Computed values

| Compound | Symmetry | Method | Remark | Result |
|---|---|---|---|---|
| Ba2MoO5 | No. 1 | r2SCAN meta-GGA | - | bulk over shear modulus 2.20; longitudinal sound speed 3.78 km/s; transverse sound speed 2.01 km/s; mean sound speed 2.25 km/s; Debye temperature 249 K; minimum lattice thermal conductivity 0.60 W/(m K) |
| tetraboron carbide | No. 8 | r²SCAN+SOC | - | valence spin splitting 0.00 meV; conduction spin splitting 0.00 meV |
| LaZrTaN3 | No. 11 | HSE06 hybrid DFT | - | calculated band gap with spin-orbit coupling 0.00 eV |
| Mg4InGa5 | No. 123 | r2SCAN meta-GGA | - | interband ε2 (3 eV) 6.9; interband ε2 (5 eV) 1.8 |
| CaLaBiTe | R3m | r²SCAN+rVV10 | - | gap slope with pressure -64.7 meV/GPa; calculated gap slope with log volume 2.85 eV; calculated least direct gap slope with log volume 2.04 eV; hydrostatic bulk modulus 44.1 GPa |
| SrHgTi2O6 | No. 15 | r2SCAN meta-GGA | - | energy above hull 63 meV/atom; cohesive energy 5.61 eV/atom; density 5.20 g/cm³; formation energy with spin-orbit coupling -2.743 eV/atom |
| Au2GaSn8 | C2/m | r2SCAN meta-GGA | - | permittivity at 633 nm (ε1) -27; permittivity at 633 nm (ε2) 20 |
| Pt9In2Al | No. 123 | r2SCAN meta-GGA | - | electrons per atom (filled shells, Al 3p) 2.1; band centre from the Fermi level (filled shells, Al 3p) -5.03 eV |
| EuMnRhGe2 | I-4m2 | r2SCAN meta-GGA | - | electrons per atom (filled shells, Rh 4d) 8.4; band centre from the Fermi level (filled shells, Rh 4d) -2.63 eV; electrons per atom (filled shells, Ge 4s) 1.3; band centre from the Fermi level (filled shells, Ge 4s) -9.06 eV; electrons per atom (filled shells, Ge 4p) 2.9; band centre from the Fermi level (filled shells, Ge 4p) -3.07 eV |
| ScMn6AlGe5 | No. 187 | r2SCAN meta-GGA | - | volume 14.6 Å³ per atom |
| Ca3Ga2GeSi | Imm2 | r2SCAN meta-GGA | - | volume 23.8 Å³ per atom |
| Fe3Al5O12 | No. 12 | r²SCAN+U | - | nearest neighbours (Fe–O) 1.82 Å; nearest neighbours (Al–O) 1.83 Å |
| Mn3Ni | No. 194 | r2SCAN meta-GGA | - | shear modulus 65.3 GPa; Young's modulus 164 GPa; Poisson ratio 0.26; density 7.16 g/cm³; hydrostatic bulk modulus 114 GPa; universal anisotropy index 0.30 |
| HoNiB4 | No. 139 | r2SCAN meta-GGA | - | elastic constant (C11) 410 GPa; elastic constant (C12) 113 GPa; elastic constant (C13) 63.7 GPa; elastic constant (C33) 503 GPa; elastic constant (C44) 125 GPa; elastic constant (C66) 146 GPa |
| La2YRh4Ga3 | No. 115 | r2SCAN meta-GGA | elastically unstable | density 8.13 g/cm³ |
| In2Ga5Al | P-1 | r2SCAN meta-GGA | - | volume 20.5 Å³ per atom |
| Nb4NiP | No. 124 | r2SCAN meta-GGA | - | mean Bader basin volume (Nb) 15.8 Å³; mean Bader basin volume (Ni) 14.4 Å³; mean Bader basin volume (P) 15.9 Å³ |
| La3Ru2Ge7 | No. 65 | r2SCAN meta-GGA | - | states at the Fermi level per eV per atom of its element (La 5d) 0.37; states at the Fermi level per eV per atom of its element (La 4f) 0.090; states at the Fermi level per eV per atom of its element (Ru 4d) 0.62; states at the Fermi level per eV per atom of its element (Ge 4s) 0.041; states at the Fermi level per eV per atom of its element (Ge 4p) 0.27 |
| Mg2PdO4 | No. 74 | r2SCAN meta-GGA | - | formation energy -1.94 eV per atom |
| Sr8Fe2Ru2O13 | No. 12 | r²SCAN+U | - | elastic constant (C11) 139 GPa; elastic constant (C12) 69.7 GPa; elastic constant (C13) 53.1 GPa; elastic constant (C22) 221 GPa; elastic constant (C23) 93.9 GPa; elastic constant (C33) 212 GPa |
| Sc2IrGa3 | No. 194 | r2SCAN meta-GGA | - | electrons per atom (filled shells, Sc 3d) 1.8; band centre from the Fermi level (filled shells, Sc 3d) -2.06 eV; electrons per atom (filled shells, Ir 5d) 8.0; band centre from the Fermi level (filled shells, Ir 5d) -3.20 eV; electrons per atom (filled shells, Ga 4s) 1.0; band centre from the Fermi level (filled shells, Ga 4s) -7.37 eV |
| Y3Ni4B4N3 | I4/mmm | r2SCAN meta-GGA | - | nearest neighbours (B–N) 1.45 Å; nearest neighbours (Ni–B) 2.08 Å; nearest neighbours (Y–N) 2.36 Å |
| Y2CrZnC | No. 123 | r2SCAN meta-GGA | - | permittivity at 633 nm (ε1) 6.7; permittivity at 633 nm (ε2) 16 |
| La12Ni6P | No. 204 | r2SCAN meta-GGA | - | nearest neighbours (Ni–Ni) 2.57 Å; nearest neighbours (La–Ni) 2.75 Å; nearest neighbours (La–P) 3.61 Å |